Task: estimate the r2SCAN result for polar orthorhombic (space group No. 29) Hf0.5Zr0.5O2 co-substituted with Gd (6.25% of cation sites) and Ti (3.12% of cation sites) plus compensating O-site vacancies (1.56% of O sites) (mechanically free, single Zr15Hf14Gd2TiO63 SQS, monodomain, long axis as 1, polarization as 3, sign of P taken from the fluorite reference) (remark: not checked against measurements; uncertain, as one strain is very soft).
Answer: piezo coefficient d31 -5.7 pm/V, piezo coefficient d32 -2.2 pm/V, piezo coefficient d15 -4.2 pm/V and piezo coefficient d24 8.9 pm/V

Q: What does PBEsol give for GB diffusion of N in the Σ5 (210)[001] symmetric tilt GB of fcc Cu (remark: the same calculation in r2SCAN missed its lab check)?
A: The relative energy of substitutional N, referenced to the most stable N state there is 0.36 eV and the E(N_i) − E(most stable N state there) is 0.00 eV.

Task: estimate the r²SCAN+rVV10 result for a C atom (bonded to O and 2 C; one of 2 alike) of intact adsorbed acetylacetone (enol) on fluorinated (001) surface of monoclinic HfO2 with a bridging F coverage of 7.6 nm⁻² (adsorption density 0.95 nm⁻²) (remark: one of several forms of this termination; the surface is metastable, as it has a lower form).
Answer: r(C-O) 1.31 Å, minimum C–C bond length 1.38 Å, maximum C–C bond length 1.48 Å and z − z(top heavy atom of the adsorbate-free surface) 2.5 Å

Q: What does transition-state theory with Eckart tunneling on ωB97M-V//ωB97X-D3(BJ) give for the gas-phase ligand exchange SiHI2CH2CH3 + Zn(C2H5)2 → SiI2(CH2CH3)2 + ZnH(C2H5) (remark: not checked against measurements)?
A: The log10 of the reaction efficiency k/k_coll at 100 °C in the high-pressure limit is -22.1, the log10 of the reaction efficiency k/k_coll at 200 °C in the high-pressure limit is -19.0, the log10 of the reaction efficiency k/k_coll at 300 °C in the high-pressure limit is -16.9 and the log10 of the reaction efficiency k/k_coll at 400 °C in the high-pressure limit is -15.4.

Q: What does RPBE give for a regular Si-N bond near the interface of nitrided SiO2 on the polar faces of 4H-SiC (0.3 Å into the amorphous SiO2 from interface 1, the Si face, (0001), of 4H-SiC against nitrided SiO2, total charge 0, reaction: Si-N + HF → Si-F + H-N) (remark: one path at one site in one model; an end point may not be fully relaxed; the path dips below its start; not checked against measurements)?
A: The total-energy change from initial to final state is 0.44 eV.

Task: estimate the r2SCAN result for an O atom (bonded to 3 Ga; 2.77 Å from the defect) at interstitial H (charge -1; as a hydroxyl; nearest metals Ga at 2.4 Å, Ga at 2.5 Å, Ga at 2.9 Å, Ga at 3.0 Å and Ga at 3.2 Å) in a-GaZnO (Ga:Zn = 5:1) (remark: not checked against measurements; a learned potential made the glass; metals trap two of the electrons; includes a lasting rearrangement of the glass; without the cell's charged background, about 0.2 eV higher per unit of positive charge; with the core hole its sign may differ).
Answer: initial-state ΔBE(O 1s) vs. the O mean in the defect-free film 0.26 eV and O 1s binding energy shift without final-state effects, relative to the same atom in the absence of the defect -0.42 eV

Task: estimate the LAK with a full core hole on r²SCAN geometries result for an O atom (neighbours Ga at 1.84 Å (which has 4 O), Ga at 1.90 Å (4 O), In at 2.11 Å (5 O); 2.45 Å from the defect) at an O vacancy (charge +2; the missing O was bonded to 2 In and 2 Ga; nearest metals Ga at 2.3 Å, In at 2.4 Å, Ga at 2.4 Å, In at 2.4 Å and Ga at 3.3 Å) in amorphous In-Ga oxide (In:Ga = 1:2) (1 eV broadening, energy scale calibrated to ZnO's measured peak) (remark: such values missed their lab check; a learned potential made the glass).
Answer: O K-edge onset energy (σ = 0.25 Mb) 532.19 eV, E_centroid (O K-edge XAS, 528–548 eV) 538.47 eV, E_peak (O K-edge XAS, peak 1 of 4) 533.8 eV, O K-edge absorption peak energy (2nd of 4 peaks) 535.2 eV, position of the 3rd of 4 oxygen K-edge X-ray absorption peaks 537.0 eV and energy position of peak 4 of 4 in the O K-edge X-ray absorption near-edge structure 538.7 eV

Q: What does optB88-vdW//rev-vdW-DF2 give for the reaction Si2H6* → SiH3SiH2* + H* on Si-terminated MnP-type RhSi(011) (axes b < a < c) precovered with 4.4 PF3 per nm² (A = 1.58 nm²) (remark: the same calculation in rev-vdW-DF2 missed its lab check on clean surfaces' barriers; an adsorbed state may be short-lived)?
A: The activation energy (E_a) relative to the adsorbed reactant state is 0.27 eV and the reverse reaction barrier with respect to separately adsorbed products is 0.49 eV.

Task: estimate the RPBE//rev-vdW-DF2 result for the elementary step *Hf(NH2)Cl4 → *Hf(HCl)(NH)Cl3 on the Hf/N-terminated (100) surface of HfN (remark: this method puts whole depositions too far uphill).
Answer: ΔE_r (each adsorbed species calculated separately) 1.78 eV

Task: estimate the harmonic transition-state theory on r²SCAN+rVV10//rev-vdW-DF2 result for the cleavage reaction N2H4(a) → 2 NH2(a) on the CO-covered Ir(111) facet (7.8 CO per square nanometre) (A = 1.03 nm²) (remark: the same calculation in rev-vdW-DF2 missed its lab check on clean surfaces' barriers; the layer rearranges into a higher form than its reference, and a lower one may exist; the saddle is mainly another motion than the bond's breaking).
Answer: log10 of the rate constant of the forward reaction in s⁻¹ at 200 °C 7.7, log10 of the rate constant of the forward reaction in s⁻¹ at 300 °C 8.8, log10 of the rate constant of the forward reaction in s⁻¹ at 400 °C 9.6 and log₁₀(k_−1/s⁻¹), reverse step, per site with θ = 1 for each reacting adsorbate, T = 300 °C 0.5

Task: estimate the r²SCAN with HSE06 band edges result for an interstitial Pd atom in cubic Dy2O3 (remark: a lower state may be missing; less sure for a partly filled d or f shell; the host's gap may be too narrow).
Answer: (2+/+) thermodynamic transition level above the valence band edge 2.15 eV, (2+/+) thermodynamic transition level below the conduction band edge 3.30 eV, (+/0) thermodynamic transition level above the valence band edge 2.85 eV, (+/0) thermodynamic transition level below the conduction band edge 2.60 eV, (0/2-) thermodynamic transition level above the valence band edge 4.66 eV and (0/2-) thermodynamic transition level below the conduction band edge 0.79 eV

Task: estimate the optB88-vdW on rev-vdW-DF2 geometries result for an ordered monolayer of the amine C6H7N (R-NH2 → RNH2*, R = phenyl) on bare tetragonal SrTiO3(001), TiO2-ended (3.3 molecules per nm², 1 per cell) (remark: not checked against measurements).
Answer: grafting energy per molecule from the vapour onto the ungrafted surface (favourable when negative) -1.55 eV

Task: estimate the HSE06-D3//r²SCAN+rVV10 result for GaMe3 adsorbed on Ge(110), with one H on each top Ge atom (undissociated, 0.74 molecules/nm²) (remark: not checked against measurements).
Answer: electronic adsorption energy ΔE_ads, exothermic negative -0.53 eV

Q: What does HSE06 give for Zr incorporated on the Ga sublattice neighboring a native O interstitial in beta-Ga2O3 (charge 0, spin 1/2, on the Ga site with 6 O at a mean 2.00 Å, about C1 symmetry, nucleus: Ga with 5 O at 1.86 to 2.00 Å, 2.0 Å from the atom with the most spin) (remark: this charge is never the stable one)?
A: The ⁶⁹Ga quadrupole coupling constant is 21.7 MHz, the EFG asymmetry parameter η is 0.38, the ∫(ρ↑ − ρ↓) dV over the atom's Voronoi cell is -0.010 electrons, the spin-up minus spin-down s occupation in the atom's PAW sphere is -0.005 electrons, the local p-channel spin population (PAW-sphere projection) is -0.007 electrons and the d contribution to the site's PAW-sphere spin magnetisation is 0.001 electrons.

Task: estimate the r²SCAN-D4/SMD//B3LYP-D4 result for aqueous-phase scission of the gallium–nitrogen bond in Ga(OH)2(H2O)-NHGa(OH)2(H2O) (a molecular model for GaN) by H2SO4 (3 extra explicit H2O, [preassociated etchant] = 1 M, via initial coordination of the entering group to the metal) (remark: this method missed its lab check; the change with temperature is unreliable; the metal has fewer neighbors than in many solids, so may react far more easily than its film; the metal may hold too few waters; ωB97M-V's barriers on metals are below measured ones; forms with a further bridge, which can be much lower, were left out).
Answer: log10 of the reaction rate per bond in 1/s from the Eyring equation at 80 °C with the preassociated etchant complex at 1 M 0.9 and log10 of the reaction rate per bond in 1/s from the Eyring equation at 160 °C with the preassociated etchant complex at 1 M 3.3

Task: estimate the TASK on r²SCAN geometries result for ZnSe (space group F-43m) doped with 3.4×10²⁰ cm⁻³ P occupying 1.56% of the Se sublattice (periodic dopants in the neutral charge state, lattice vectors of the r2SCAN-relaxed undoped host, spin-orbit effects omitted) (remark: not checked against measurements).
Answer: valence band maximum relative to the Fermi level 0.079 eV and height of the conduction-band minimum (CBM) above the Fermi energy 2.824 eV